First-principles data

Task: estimate the DFT (PBEsol) result for Mn3FeCo4 in P4/mmm.
Answer: ρ_a(300 K) 11 uOhm cm and resistivity parallel to c at 300 K 13 uOhm cm

Task: estimate the r2SCAN+U result for iron(III) phosphate in Cmcm, no. 63 (T/K = 300).
Answer: κ_ph 8.8 W/mK, phonon thermal conductivity of the isotopically pure crystal 8.8 W/mK, κ_L at 100 nm grain size 6.0 W/mK, phonon thermal diffusivity 3.5 mm²/s, constant-volume volumetric heat capacity ρc_v 2.50 MJ/(m³ K) and heat-capacity-weighted anharmonic linewidth-to-frequency ratio in percent 2.1